crystal; symmetry; case; theory; remark; formation energy [eV]
Ni6GaSn; P-6m2; neutral Ni vacancy (site 2 of 2), 24-atom cell, from the pure elements; DFT (LDA); doubtful: it includes the strain energy of another functional's geometry; 1.4
orthorhombic HfSnS4; Imma; neutral sulfur vacancy (VS) (next to 1 Hf and 2 Sn), 24-atom simulation cell, with respect to the elemental phases; PET-OMat-S+D3(BJ) (machine-learned potential); -; 1.7
cubic Sc2ZnS4; Fd-3m; neutral sulfur vacancy (VS), 28-atom simulation cell, with respect to the elemental phases; PET-OMat-S (machine-learned potential); -; 3.5
orthorhombic Si2N2O; Cmc21; neutral silicon vacancy (VSi), 30-atom simulation cell, with respect to the elemental phases; MACE-MPA-0 (machine-learned potential); -; 12.2
trigonal Al4PAs2Sb; P3m1; neutral arsenic vacancy (VAs) (site 1 of 2), 32-atom simulation cell, with respect to the elemental phases; DFT-r2SCAN; -; 4.2
tetragonal Cd2SSe; P-4m2; neutral antisite sulfur on the selenium sublattice (SSe), 32-atom simulation cell, with respect to the elemental phases; DFT-PBEsol; -; -0.2
trigonal WMoSe3Te; P3m1; neutral tungsten vacancy (VW) (next to 6 Se), 36-atom simulation cell, with respect to the elemental phases; PBE+D3(BJ); -; 4.8
orthorhombic MgGaAlO4; Imma; neutral interstitial hydrogen atom (H_i), 28-atom simulation cell, with respect to the elemental phases; PBE+D3(BJ); doubtful: it includes the strain energy of another functional's geometry; 3.3
Ge4SnSiN8; R3m; neutral Si-on-Ge antisite (6-fold site), 28-atom cell, from the pure elements; DFT-PBE; -; -2.1
trigonal TiSiC2; P3m1; neutral titanium vacancy (VTi) (site 1 of 3), 36-atom simulation cell, with respect to the elemental phases; DFT-PBE; doubtful: it includes the strain energy of another functional's geometry; 7.8
bixbyite In2O3; -; neutral interstitial hydrogen atom (H_i), O-rich environment, 40 atoms per supercell; MACE-MPA-0+D3(BJ) (machine-learned potential); -; -0.1
tetragonal WMoO6; P4cc; neutral antisite molybdenum on the tungsten sublattice (MoW), 32-atom simulation cell, with respect to the elemental phases; DFT-PBEsol; -; 0.9
M-type LuTaO4; -; neutral tantalum vacancy (VTa), 24-atom simulation cell, with respect to the elemental phases; DFT-PBE; -; 16.7
Ni3PtSi4; Pm; neutral Pt-on-Ni antisite (site 3 of 3), 32-atom cell, from the pure elements; MACE-MPA-0 (machine-learned potential); -; -0.3
rhombohedral HfSiC2; R3m; neutral hafnium vacancy (VHf), 28-atom simulation cell, with respect to the elemental phases; PET-OMat-S (machine-learned potential); -; 6.6
rhombohedral SnSi3CGe3; R3m; neutral interstitial copper atom (Cu_i), 32-atom simulation cell, with respect to the elemental phases; DFT-PBE; -; 0.3
Au3Cu3Sn2; Amm2; neutral Sn vacancy (site 2 of 2), 32-atom cell, from the pure elements; DFT (LDA); doubtful; 1.2
cubic Mg3Cu3As4; P-43m; neutral antisite magnesium on the copper sublattice (MgCu), 40-atom simulation cell, with respect to the elemental phases; PET-MAD-S 1.6 (machine-learned potential); -; -0.8
hexagonal NiMoP2; P63/mmc; neutral antisite nickel on the molybdenum sublattice (NiMo), 32-atom simulation cell, with respect to the elemental phases; DFT-PBE; doubtful: it includes the strain energy of another functional's geometry; 2.1
orthorhombic Li2AgCl3; Immm; neutral chlorine interstitial (Cl_i), 30-atom simulation cell, with respect to the elemental phases; DFT-PBEsol; -; 1.2
hexagonal SrCuP; P63/mmc; neutral copper vacancy (VCu), 24-atom simulation cell, with respect to the elemental phases; DFT-PBEsol; -; 0.7
trigonal Cu2SSe; P3m1; neutral selenium vacancy (VSe) (site 3 of 3), 36-atom simulation cell, with respect to the elemental phases; MACE-MPA-0 (machine-learned potential); -; 2.1
MoAlB MAB phase; -; neutral boron vacancy (VB), 30-atom simulation cell, with respect to the elemental phases; PET-OMAD-S (machine-learned potential); -; 1.4
fluorite-type NiSi2; -; neutral silicon vacancy (VSi), Si-rich environment, 24 atoms per supercell; optB88-vdW; doubtful: it includes the strain energy of another functional's geometry; 0.2